crystal & system & theory & remark & result \\
\hline
substitutional Zn on the Al site at the Σ3 (111)[1-10] symmetric tilt grain boundary of CsCl-type RuAl & replacing Al at the most open boundary site, coverage of one solute atom per 0.62 nm² & DFT (r2SCAN) & not checked against measurements & impurity segregation energy with respect to a substitutional lattice site in bulk RuAl (negative if bound) -0.70 eV \\
magnesium on Ru sites in the RuAl(110) / Ti-terminated TiN(111) coincidence interface & solute coverage 1 atom per 1.64 nm², 13:21 coincidence cell, 11.3° rotation, TiN strained 1.7% and -1.2% & DFT (PBEsol) & not checked against measurements; an idealized interface, with no sites tried inside the TiN & ΔE_seg for the lowest-energy segregation site, bulk RuAl substitutional reference (negative = attractive) -0.12 eV \\